{"formula": "monoclinic (P21/c) ZrO2 with Mg on 3.12% of the cation sites and Nb on 6.25% of the cation sites", "case": "stress-free, one quasi-random Zr29Nb2MgO64 cell", "xc": "r2SCAN+rVV10", "average effective coordination number of Nb": 6.6}
{"formula": "antipolar o-ZrO2 (Pbca) doped with 6.25 cat.% Nb and with N on 3.12% of the anion sites", "case": "stress-free, one quasi-random Zr30Nb2O62N2 cell", "xc": "r2SCAN+rVV10", "average effective coordination number of Nb": 6.2, "d_mean(Nb), bond length [Å]": 2.060, "average effective coordination number of Zr": 6.8, "d_mean(Zr), bond length [Å]": 2.151, "average effective coordination number of O": 3.4, "d_mean(O), bond length [Å]": 2.145}
{"formula": "(Ca,Nb)-codoped HfO2 in the non-polar Pbcn phase, with Ca on 3.12% and Nb on 6.25% of cation sites", "case": "stress-free, one quasi-random Hf29Nb2CaO64 cell", "xc": "r2SCAN+rVV10", "average effective coordination number of Nb": 5.5, "d_mean(Nb), bond length [Å]": 1.985, "average effective coordination number of Hf": 5.8, "d_mean(Hf), bond length [Å]": 2.078, "average effective coordination number of Ca": 5.9, "d_mean(Ca), bond length [Å]": 2.258}
{"formula": "polar orthorhombic (Pca21) Hf0.5Zr0.5O2 with Sr on 6.25% of the cation sites and Nb on 12.5% of the cation sites", "case": "stress-free, one quasi-random Hf13Zr13Nb4Sr2O64 cell", "xc": "r2SCAN+rVV10", "average effective coordination number of Nb": 6.2, "d_mean(Nb), bond length [Å]": 2.036, "average effective coordination number of Hf": 6.6, "d_mean(Hf), bond length [Å]": 2.128, "average effective coordination number of Zr": 6.5, "d_mean(Zr), bond length [Å]": 2.142}